Calculated properties

Be2Ge2PBi2As (space group P1) was studied in r²SCAN, where its E_f equals 0.00 eV per atom.

Within r²SCAN, Ag3Bi2O6Tl (space group C2/m) is found to have an E_f of -0.71 eV per atom.

MoN4Ta2W (space group Amm2) was studied in r²SCAN, where its E_f equals -0.82 eV per atom.

Within GGA-PBEsol, PbSn4Te5 (space group I4) is found to have an E_f of -0.31 eV per atom.

Within r²SCAN, Ag2B (space group Immm) is found to have an E_f of 0.82 eV per atom.

RhSc2Zn (space group Fm-3m) was studied in optPBE-vdW, where its E_f equals -0.69 eV per atom.

Within BLYP, Au2BaCaP2 (space group P-3m1) (remark: doubtful: it includes the strain energy of another functional's geometry) is found to have an E_f of -0.93 eV per atom.

Within MACE-MPA-0+D3(BJ) (machine-learned potential), MgPSbSi (space group I2_12_12_1) is found to have an E_f of -0.16 eV per atom.

C2TaW (space group Pmm2) was studied in r²SCAN, where its E_f equals -0.24 eV per atom.

Zn5S4Te (space group I-4m2) was studied in r²SCAN, where its E_f equals -0.87 eV per atom.

Si2VW (space group P4mm) was studied in GGA-PBEsol, where its E_f equals -0.41 eV per atom.

Within SOGGA, CScSnZr (space group P6_3mc) is found to have an E_f of -0.85 eV per atom.